Task: estimate the scalar-relativistic r2SCAN result for an isolated pair of neutral I and Re atoms (lowest electronic state found, head-on collision, by centre-of-mass energy) (remark: not checked against measurements; lacks spin-orbit coupling, which matters here).
Answer: distance of closest approach (at 1 eV) 2.033 Å, distance of closest approach (at 3 eV) 1.946 Å, distance of closest approach (at 10 eV) 1.778 Å, distance of closest approach (at 30 eV) 1.558 Å and distance of closest approach (at 100 eV) 1.273 Å

Task: estimate the scalar-relativistic MP2 result for the isolated neutral B–Ta diatomic system (lowest state found, head-on (180° c.m. scattering), c.m. energies) (remark: not checked against measurements).
Answer: distance of closest approach (at 1000 eV) 0.4133 Å and distance of closest approach (at 3000 eV) 0.2695 Å